Computed values

Formula & System & Functional & Remark & Thermodynamic threshold energy at 0 K [eV] \\
\hline
gas-phase dissociative electron attachment e⁻ + Mo(cod)(CO) → Mo(cod)⁻ + CO & cod: 1,5-cyclooctadiene & B2GP-PLYP-D3(BJ)//ωB97X-D3(BJ) & not checked against measurements; a ground state's spin is unsure & 1.34 \\
the gas-phase dissociative ionization e⁻ + GeH3(NHMe) → GeH3⁺ + NHMe + 2 e⁻ & - & ωB97M-V//ωB97X-D3(BJ) & not checked against measurements & 11.13 \\
gas-phase dissociative ionization e⁻ + BH2Me → BH2 + CH3⁺ + 2 e⁻ & - & ωB97M-V//ωB97X-D3(BJ) & not checked against measurements & 14.31 \\
gas-phase dissociative electron attachment e⁻ + n-C5H12 → CH3CH2CH2CH2CH2 + H⁻ & parent molecule: pentane & PBE0-D3(BJ)//ωB97X-D3(BJ) & not checked against measurements & 3.57 \\